DFT results

zinc blende GaN co-doped with 12.5% Ca and 12.5% Si on the cation sites, fully relaxed Ga36Ca6Si6N48 supercell, one special quasi-random structure by HSE06 on r²SCAN+rVV10 geometries (remark: this method missed its lab check) -> computed E_gap (counting any defect levels) 2.69 eV
the reaction SiHI3* → SiHI2* + I* on Si-terminated C54-TiSi2(111) by rev-vdW-DF2 (remark: this method missed its lab check) -> activation energy (Ea) relative to the adsorbed reactant state 0.22 eV, apparent activation energy relative to the gas-phase reactant -0.45 eV
gas-phase abstraction reaction of ZrCl4 with SiH3 to give ZrCl3 and SiH3Cl by ωB97M-V//ωB97X-D3(BJ) (remark: this method missed its lab check on transition metals' reaction enthalpies) -> ΔrH(298 K) 9.1 kJ/mol, ΔG of reaction at 100 °C and 1 bar 4.4 kJ/mol, ΔG of reaction at 200 °C and 1 bar 3.3 kJ/mol, ΔG of reaction at 300 °C and 1 bar 2.4 kJ/mol, ΔG of reaction at 400 °C and 1 bar 1.5 kJ/mol
dissociative ionization of gaseous SbF by electron impact to give Sb + F⁺ + 2 e⁻ by CCSD(T)//ωB97X-D3(BJ) (remark: not checked against measurements) -> thermochemical threshold Eth(0 K) 21.40 eV